bixbyite indium sesquioxide [#206], H–N defect pair (Hᵢ–N_O), charge +1, spin 1/2, about C1 symmetry, nucleus: In with 4 O at 2.07 to 2.23 Å and 1 N at 2.15 Å, 2.15 Å from the atom with the most spin | PBEsol on HSE06 geometries (remark: this charge is never the stable one; the isotropic part lacks core polarization) | ¹¹⁵In isotropic hyperfine constant -192 MHz | ¹¹⁵In dipolar hyperfine coupling T (A∥ = A_iso + 2T) -2.62 MHz
indium gallium zinc oxide [#10], N–Li defect pair (N_O–Li_Zn), Ga and Zn ordered in rows, charge +3, spin 1/2, on the O site with 2 Ga and 2 Zn at a mean 1.99 Å, about C1 symmetry, nucleus: In with 6 O at 2.08 to 2.24 Å, 3.05 Å from the atom with the most spin | HSE06 hybrid DFT (remark: the isotropic part lacks core polarization) | ¹¹⁵In isotropic hyperfine constant 37.7 MHz | ¹¹⁵In dipolar hyperfine coupling T (A∥ = A_iso + 2T) 3.88 MHz